{"formula": "bare Mo(110) slab", "case": "surface Mo atom (bonded to 10 Mo, and to O of the adsorbate; 0.1 Å above the adsorbate-free surface's top heavy atom; one of 2 alike) beside intact adsorbed MeCHO, θ = 0.89 nm⁻²", "xc": "r2SCAN+rVV10", "smallest bonded Mo–Mo distance [Å]": 2.66, "max. Mo-Mo bond distance [Å]": 3.18, "Mo(surface)-O(adsorbate) bond distance [Å]": 2.19}